First-principles data

| Crystal | System | Method | Remark | Result |
|---|---|---|---|---|
| an O vacancy near the interface of Al2O3 on As-terminated In0.5Ga0.5As(001) | 1.8 Å into the amorphous Al2O3 from interface 1, the upper As-terminated (001) face of In0.5Ga0.5As against Al2O3, at a site bonded to 4 Al | HSE06 | one site in one model; one charge is only metastable; the glass itself may hold the carrier; this method missed its lab check | transition level above valence band of In0.5Ga0.5As (0/-1) 1.23 eV; transition level below conduction band of In0.5Ga0.5As (0/-1) -0.71 eV; transition level above valence band of amorphous Al2O3 (0/-1) 5.23 eV; transition level below conduction band of amorphous Al2O3 (0/-1) 0.20 eV; transition level above valence band of In0.5Ga0.5As (0/-2) 1.06 eV; transition level below conduction band of In0.5Ga0.5As (0/-2) -0.55 eV |
| In vacancy in the interfacial region of pseudomorphic In0.5Ga0.5As on InP(001) | 3.7 Å into the InP from interface 1, at a site bonded to 4 P | HSE06 | one site in one model; one charge is only metastable; the defect moves or rebonds away from this site; this method missed its lab check | transition level above valence band of In0.5Ga0.5As (+1/0) 0.71 eV; transition level below conduction band of In0.5Ga0.5As (+1/0) -0.19 eV; transition level above valence band of InP (+1/0) 1.17 eV; transition level below conduction band of InP (+1/0) 0.15 eV; transition level above valence band of In0.5Ga0.5As (+1/-3) 0.59 eV; transition level below conduction band of In0.5Ga0.5As (+1/-3) -0.08 eV |
| an As vacancy near the interface of pseudomorphic In0.5Al0.5As on In0.5Ga0.5As(001) | 5.1 Å into the In0.5Al0.5As from interface 1, at a site bonded to 2 Al + 2 In | r2SCAN | one site in one model; one charge is only metastable; the same calculation in HSE06 missed its lab check | transition level above valence band of In0.5Ga0.5As (+1/0) 0.58 eV; transition level above valence band of In0.5Ga0.5As (+1/-1) 0.53 eV; transition level above valence band of In0.5Ga0.5As (0/-1) 0.48 eV |